r2SCAN predicts that Ca3Al2P4 [C2/c] has a mean atomic volume of 22.3 A^3/atom.
DD-RSH-CAM with spin-orbit coupling gives C2CaN4Pb [R-3m, #166] an offset of the lowest direct gap above the band gap calculated with DD-RSH-CAM of 0.76 eV.
r2SCAN+rVV10 gives Cs2LiSbF6 [P4/nmm] a shear elastic modulus of 12 GPa and a Young's modulus of 32 GPa.
HSEsol gives cesium copper antimonide (CsCu2Sb) [Fd-3m, #227] a net magnetic moment μ of 0.00 Bohr magnetons per atom.
r2SCANh gives B13Li3N14 [Pc, #7] a formation energy of -1.28 eV per atom.
r2SCAN+rVV10 predicts that ordered CaMg1.5Cd0.5N2 [P3m1, #156] has a formation energy of -0.81 eV per atom.
r2SCAN gives BLi2O4Tl [I-42m, #121] a theoretical density of 6.23 g cm⁻³, an energy above the lowest-energy combination of other phases of 55 meV per atom and a crystal binding energy relative to isolated atoms of 4.74 eV per atom.
HSE06 gives indium aluminum phosphide (InAl2P3) [P6_1, #169] a mean atomic volume of 22.0 A^3/atom.
vdW-DF-cx predicts that IrLuOSe2 [P-3m1, #164] has a formation energy of -1.57 eV per atom.
r2SCAN+U predicts that barium iron oxide (Ba4Fe4O9) [Fmmm, #69] has a mean atomic volume of 15.4 A^3/atom.
r2SCAN gives UB [C2/m] a mean atomic volume of 13.2 A^3/atom.
r2SCAN gives zinc tungsten molybdenum oxide (ZnWMoO7) [P2_1, #4] an incompressibility of 93 GPa.